DFT results

| crystal | symmetry | theory | net magnetization [Bohr magnetons per atom] |
|---|---|---|---|
| Li2In3 | I41/amd | r²SCAN | 0.00 |
| tetragonal FrLaO2 | I-42d | HSE | 0.00 |
| AuGaS2 | R-3m | r²SCAN+rVV10 | 0.00 |
| tetragonal AgSnF5 | I-4 | r²SCAN+rVV10 | 0.00 |
| Rb2Au4Pb | F-43m | GGA-PBE | 0.00 |
| CuBe2InTe4 | I-42m | r²SCAN | 0.00 |
| orthorhombic Yb2Ag7 | Cmcm | r²SCAN | 0.00 |
| monoclinic LiAlMo2O8 (lithium aluminum molybdate) | P2 | r²SCAN | 0.00 |
| ZrV2O6Br2 | P-3 | r²SCAN | 0.00 |
| rhombohedral GeTe3I2 | R-3m | rev-vdW-DF2 | 0.00 |
| PdGeS3 | Pmma | HSE06+D3 | 0.00 |
| monoclinic Li4ZnO3 | C2 | r²SCAN | 0.00 |
| tetragonal Rh2IrH2 | I4/mmm | r²SCAN | 0.26 |
| monoclinic Tc5Pt3B | Cm | r²SCAN | 0.00 |
| ZrPtBi | F-43m | r²SCAN | 0.00 |
| hexagonal KAlF4 (potassium aluminium tetrafluoride) | P-62m | LDA | 0.00 |